Simulation summary

Crystal & Symmetry & System & Method & Result \\
\hline
In4CdSb4Se & No. 160 & - & HSE06 hybrid DFT & energy of formation -0.32 eV per atom \\
Al2SrS4 & No. 97 & +1.6% biaxial strain in the (110) plane, other dimensions held & HSE06 hybrid DFT & calculated band gap 4.83 eV \\
Zr2SSe2Te & No. 156 & - & rVV10 & bulk modulus 33 GPa \\
Ga6PAs4Sb & No. 25 & - & GGA-PBEsol & energy of formation -0.27 eV per atom \\
TaCuGe & No. 139 & - & GGA-PBEsol & volume 14.4 Å³ per atom \\
CdAg2SiSTe3 & No. 8 & - & HSE06 hybrid DFT & calculated smallest direct gap 1.214 eV; hole mass (harmonic mean over directions) 0.518 m_e \\
ZrTiRh & P4/nmm & - & BLYP & energy of formation -0.59 eV per atom \\
Pb6S5Te & No. 12 & - & r2SCAN meta-GGA & calculated band gap 0.71 eV \\